| Formula | Case | Method | Remark | Result |
|---|---|---|---|---|
| low-density amorphous InGaZnO4 (5.24 g/cm³) | O atom (bonded to 2 In and 1 Zn; 3.95 Å from the defect) at interstitial H (charge -1; as a hydroxyl; nearest metals Zn at 2.4 Å, Zn at 2.4 Å, Ga at 2.7 Å, In at 3.0 Å and Zn at 3.4 Å) | HSE06 on r2SCAN geometries | such values missed their lab check; a learned potential made the glass; metals trap two of the electrons, and in HSE06 such forms are almost never as stable as charge +1; includes a lasting rearrangement of the glass | C_Q(¹⁷O) 5.43 MHz |
| amorphous In-Ga-Zn oxide (In:Ga:Zn = 2:1:1) | O atom (bonded to 2 In and 1 Ga; 2.81 Å from the defect) at interstitial H (charge +1; as a hydroxyl; nearest metals Zn at 2.5 Å, In at 2.5 Å, In at 2.6 Å, Ga at 2.7 Å and In at 3.1 Å) | r2SCAN meta-GGA | such values missed their lab check; a learned potential made the glass | C_Q(¹⁷O) 5.76 MHz; quadrupolar asymmetry parameter η_Q 0.54 |